Simulation summary

compound; case; functional; remark; result
amorphous Ga-Zn-O with Ga:Zn = 1:1; "Ga atom (bonded to 4 O; 2.66 Å from the defect) at interstitial H (charge +1; as a hydroxyl; nearest metals Ga at 2.3 Å, Zn at 2.4 Å, Zn at 2.5 Å, Ga at 2.7 Å and Ga at 2.8 Å)"; r2SCAN; "such values missed their lab check; a learned potential made the glass"; "quadrupole coupling C_Q of ⁷¹Ga -13.2 MHz; field-gradient asymmetry η 0.81"
amorphous In-Ga-O with In:Ga = 1:2; "Ga atom (bonded to 5 O; 2.39 Å from the defect) at interstitial H (charge +1; as a hydroxyl; nearest metals Ga at 2.4 Å, In at 2.6 Å, In at 2.7 Å, In at 2.9 Å and Ga at 3.1 Å)"; LAK on r2SCAN geometries; "such values missed their lab check; a learned potential made the glass"; quadrupole coupling C_Q of ⁷¹Ga -15.8 MHz